Simulation summary

r²SCAN+rVV10 run on cluster of 3 Mg atoms on Ru(0001), most stable isomer not lying flat on the surface (remark: the program warned about an electronic state; the heaped form may be barely stable, or a saddle) finished: shortest Mg-Mg distance within the cluster = 2.97 Å, shortest distance to a surface Ru atom = 2.70 Å, net Bader charge on the cluster = 1.26 e, net Hirshfeld spin moment on the cluster = 0.0 μB, adhesion energy against the free cluster frozen in this shape (positive if bound) = 3.36 eV
LDA on r²SCAN+rVV10 geometries run on free-standing ZrO2 slab (parent phase: monoclinic P21/c, orientation: (001), cation layers: 6), p(2×1), clean surfaces, 1 Hf on Zr sites per 54 Å², dopants one cation layer below the surface (remark: the same calculation in r2SCAN+rVV10 missed its lab check) finished: segregation energy from the film's middle (negative if favorable) = -0.029 eV per Hf
HISS run on unbroken Si–Si bond near the interface of SiO2 with relaxed Si0.25Ge0.75(001), 0.7 Å from interface 2 on the Si0.25Ge0.75 side (remark: one site in one model; shallow levels aren't counted) finished: stable charge across the gap of Si0.25Ge0.75 = 0.00 e
ωB97M-V/SMD//B3LYP-D4 run on aqueous-phase Si–Ge bond scission by HF + H3O⁺ in the SiGe model cluster SiH2(GeH3)-GeH3, reactants plus 3 explicit H2O, preformed etchant complex conc. 1 M, associative mechanism (remark: this method missed its lab check; in ωB97M-V/SMD it lies below a neighboring minimum, so is no barrier from that side) finished: Gibbs energy of the third transition state relative to the separated reactants (2 H transfers, 25 °C) = 119.3 kJ/mol